At the HISS level, RuIn3 in P42/mnm (on the r2SCAN structure) shows a calculated direct gap E_g^dir of 1.14 eV.
At the r²SCAN0 level, pyrite-type RuS2 in Pa-3 (on the r2SCAN structure) shows a calculated direct gap E_g^dir of 2.95 eV. Measurements on it find a smallest direct gap of 1.85 eV.
At the HSE06+D3 level, marcasite FeTe₂ shows a calculated direct gap E_g^dir of 1.59 eV.
According to HSE06, MnWO4 in P2/c (on the r2SCAN+U structure) has a calculated direct gap E_g^dir of 3.47 eV.